| crystal | space group | system | method | remark | result | measured |
|---|---|---|---|---|---|---|
| HfTe | No. 129 | +1.2% biaxial strain in the (001) plane | r2SCAN+D3(BJ) | - | a-axis length 3.747 angstrom; lattice parameter c 7.088 angstrom; ρ 10.21 g/cm³; mean NN distance 2.942 angstrom; distance from hafnium to the closest atom in its first coordination shell 2.942 angstrom; maximum first-shell bond length around hafnium 3.167 angstrom | - |
| In6AlAs2P5 | Cm | - | SevenNet-0 (machine-learned potential) | - | volume per atom 26 A^3/atom | - |
| Mo3VS8 | Pmm2 | - | DFT-r2SCAN | doubtful: it includes the strain energy of another functional's geometry | ΔEf -1.0 eV per atom | - |
| W2MoNaSe3 | No. 11 | - | SevenNet-0 (machine-learned potential) | without LO-TO splitting | highest Γ-point phonon frequency 224 cm⁻¹ | - |
| AlTa8P3 | No. 89 | - | DFT-r2SCAN | - | ΔEf -0.6 eV per atom | - |
| Ag2HgSnS3Se | Pm | - | DFT-PBEsol | - | theoretical band-gap energy 0.0 eV | - |
| Pb3Cd2ZnV | No. 12 | - | SevenNet-l3i5 (machine-learned potential) | not the ground state | volume per atom 26 A^3/atom | - |
| AuNi2Ti2 | No. 127 | - | EAM (force field) | - | stiffness matrix element C44 69.40 GPa; Voigt-Reuss-Hill Poisson ratio ν_VRH 0.385; vL (polycrystal) 4.250 km s⁻¹; S-wave velocity of the polycrystalline material 1.841 km s⁻¹; elastic-constant Debye temperature TD 249.3 K | - |
| IrMoTiSi3 | No. 38 | - | DFT-PBEsol | - | ρ 8.324 g/cm³; mean NN distance 2.524 angstrom; a-axis length 3.226 angstrom; unit-cell parameter b 4.078 angstrom; lattice parameter c 12.75 angstrom; mean distance between the iridium site and the 6 closest atoms 2.537 angstrom | - |
| Pt3Cr | No. 194 | spins parallel | DFT-r2SCAN | - | net spin moment 0.8 μB/atom | Pt3Cr (Cu3Au type, Pm-3m): saturation moment per atom = 0.545 μB (0 K, ordered state) |
| AuPd | No. 166 | +1.5% biaxial strain in the (11-20) plane | DFT-PBEsol | - | near-Fermi-level density of states (DOS, window half-width ≈ 0.2 eV) 0.690 states/eV per atom; average band velocity magnitude at EF 4.983 10⁵ m/s; E_strained − E_unstrained 5.857 meV atom⁻¹; average in-plane normal stress (+ tensile, − compressive) 3.917 GPa | - |
| HgInPSe | R3m | - | DFT-PBEsol | - | ΔEf -0.2 eV per atom | - |